Crystal, Case, Functional, Remark, Formation energy (against H2(g)) [eV], Change in adsorption energy from the clean surface (positive if weaker) [eV]
"atomic hydrogen on the Ni-terminated (100) surface of δ-Ni₂Si (lattice axes b < a < c), precovered with 5.7 Cl atoms per nm²", 1.05 nm² cell, optB88-vdW//rev-vdW-DF2, the same calculation in rev-vdW-DF2 missed its lab check on clean surfaces, -0.23, -0.01